Calculated properties

Experiment gives unstrained MnSi (P213) a saturation moment per atom of 0.2 μB (magnetization measurement). At the PBEsol level, B20 MnSi (P213) (+0.8% uniaxial strain along [111]) shows a net magnetic moment of 0.46 μB per atom.
At the PBE level, TiNiLi₂S₄ (P2/m) shows a net magnetic moment of 0.07 μB per atom.